{"formula": "isolated neutral Fe–La atom pair", "case": "unrestricted formalism, lowest electronic state obtained", "xc": "scalar-relativistic r2SCAN", "⟨S²⟩ value at R = 1.3 Å": 0.75, "⟨S²⟩ value at R = 1.4 Å": 0.75, "⟨S²⟩ value at R = 1.5 Å": 0.75, "⟨S²⟩ value at R = 1.6 Å": 0.75, "⟨S²⟩ value at R = 1.8 Å": 0.76, "⟨S²⟩ value at R = 2 Å": 1.21}
{"formula": "an isolated pair of neutral B and Sr atoms", "case": "lowest electronic state found, classical scattering by the repulsive part of the potential, by centre-of-mass energy", "xc": "scalar-relativistic CCSD(T)", "remark": "not checked against measurements", "σm at 100 eV [Å²]": 2.54, "σm at 300 eV [Å²]": 1.36, "σm at 1000 eV [Å²]": 0.591, "σm at 3000 eV [Å²]": 0.242}